DFT results

Formula; Symmetry; Case; Method; Remark; Surface energy [J/m2]
RuAsSe(001); P21/c; 8.5 Å film; HSE06; doubtful: it includes the strain energy of another functional's geometry; 0.98
gadolinium disilicate(010); P21/c; 11.0 Å film; rigid-ion Morse (force field); -; 1.05
Ca2FeMoO6(010); P21/c; 8.3 Å film; PBEsol; -; 1.14
Mn2Fe3Al4(10-10); P-3m1; 3.5 Å film; r²SCAN; doubtful: it includes the strain energy of another functional's geometry; 1.97
SrScSn; P4/nmm; (100) surface, 9.5 Å film; PET-OMAD-S (machine-learned potential); -; 0.81
Ti3Nb2C4; C2/m; (001) surface, 6.5 Å film; N12; doubtful: it includes the strain energy of another functional's geometry; 2.65
Ba2TaS2Se2(100); I4/mmm; 11.9 Å film; PET-MAD-S 1.6 (machine-learned potential); -; 0.59
Au7Ag6(10-11); R-3m; 9.3 Å film; EAM (force field); -; 0.90